DFT results

Task: estimate the rSCAN result for Al2GaIn2ScN6 in Cm, #8 (remark: doubtful: it includes the strain energy of another functional's geometry).
Answer: alloy formation enthalpy from the Cm parent compounds ScGa3Al2N6 and ScIn3Al2N6 0.039 meV/atom